Calculated properties

| crystal | case | method | remark | result |
|---|---|---|---|---|
| monolayer of MoS2, then modified (S replaced by 2 O: 11.5 per nm²) | recoil ejection of MoO4 from the surface, kick along the outward normal to the group MoO4 as a whole with ligands that it shared with its neighbours, which has 2 Mo-O and 3 O-Mo bonds to the surface and whose Mo lies 1.85 Å below the highest atom, 1.40 nm² cell at 0 K, one trajectory after a recoil of 24.06 eV, the departing fragment being the kicked atoms with any ligands that hung on them, less any that have broken away | r2SCAN molecular dynamics | - | fragment magnetic moment from atomic-sphere integration, t = 9.73 fs 0.00 Bohr magnetons; fragment magnetic moment from atomic-sphere integration, t = 20.14 fs 0.00 Bohr magnetons; fragment magnetic moment from atomic-sphere integration, t = 30.7 fs 0.00 Bohr magnetons; fragment magnetic moment from atomic-sphere integration, t = 42.78 fs 0.00 Bohr magnetons; fragment magnetic moment from atomic-sphere integration, t = 57.12 fs 0.00 Bohr magnetons; fragment magnetic moment from atomic-sphere integration, t = 69.76 fs 0.00 Bohr magnetons |
| reconstructed OH-terminated a-InGaZnO4 surface | recoil ejection of Ga(OH) from the surface, single-trajectory MD, 16.61 eV recoil of the whole Ga(OH) group along the outward surface normal, 3 Ga-O bonds to the surface, Ga 2.48 Å below the highest atom, 1.16 nm² cell, 0 K, departing fragment including ligands taken along by the kicked atoms and excluding any that broke off | r2SCAN molecular dynamics | may be off, as the trajectory didn't conserve energy well; a learned potential made the glass | fragment magnetic moment from atomic-sphere integration, t = 8.73 fs 0.00 Bohr magnetons; fragment magnetic moment from atomic-sphere integration, t = 17.73 fs 0.00 Bohr magnetons; fragment magnetic moment from atomic-sphere integration, t = 28.23 fs 0.00 Bohr magnetons; fragment magnetic moment from atomic-sphere integration, t = 38.73 fs 0.00 Bohr magnetons; fragment magnetic moment from atomic-sphere integration, t = 52.23 fs 0.00 Bohr magnetons; fragment magnetic moment from atomic-sphere integration, t = 65.73 fs 0.00 Bohr magnetons |
| clean monoclinic HfO2(-111) surface | recoil ejection of Hf from the surface, kick 50° from the outward normal at a random open azimuth to the Hf atom, which has 6 Hf-O bonds to the surface and lies 0.91 Å below the highest atom, 1.31 nm² cell at 0 K, one trajectory after a recoil of 37.87 eV, the departing fragment being the kicked atoms with any ligands that hung on them, less any that have broken away | r2SCAN molecular dynamics | - | fragment magnetic moment from atomic-sphere integration, t = 113.16 fs 0.40 Bohr magnetons; fragment magnetic moment from atomic-sphere integration, t = 141.49 fs 0.00 Bohr magnetons; fragment magnetic moment from atomic-sphere integration, t = 176.2 fs 0.00 Bohr magnetons; fragment magnetic moment from atomic-sphere integration, t = 205.92 fs 0.00 Bohr magnetons |
| fluorinated α-Al2O3(0001), with 15.3 bridging F per nm² | recoil ejection of AlF from the surface, kick along the outward normal to the group AlF as a whole with ligands that it shared with its neighbours, which has 3 Al-O, 2 Al-F and 1 F-Al bonds to the surface and whose Al lies 0.84 Å below the highest atom, 1.37 nm² cell at 0 K, one trajectory after a recoil of 7.416 eV, the departing fragment being the kicked atoms with any ligands that hung on them, less any that have broken away | r2SCAN molecular dynamics | may be off, as the trajectory didn't conserve energy well | fragment magnetic moment from atomic-sphere integration, t = 154.67 fs 0.00 Bohr magnetons |
| siloxane-reconstructed bare α-quartz SiO2(0001) after addition of HF at 4.9 nm⁻² | recoil ejection of Si(OH)2 from the surface, single-trajectory MD, 19.47 eV recoil of the whole Si(OH)2 group along the outward surface normal, 2 Si-O bonds to the surface, Si 1.32 Å below the highest atom, 1.44 nm² cell, 0 K, departing fragment including ligands taken along by the kicked atoms and excluding any that broke off | r2SCAN molecular dynamics | - | fragment magnetic moment from atomic-sphere integration, t = 6.94 fs 0.00 Bohr magnetons; fragment magnetic moment from atomic-sphere integration, t = 14.11 fs 0.00 Bohr magnetons; fragment magnetic moment from atomic-sphere integration, t = 23.1 fs 0.00 Bohr magnetons; fragment magnetic moment from atomic-sphere integration, t = 34.56 fs 0.00 Bohr magnetons; fragment magnetic moment from atomic-sphere integration, t = 54.28 fs 0.00 Bohr magnetons; fragment magnetic moment from atomic-sphere integration, t = 81.61 fs 0.00 Bohr magnetons |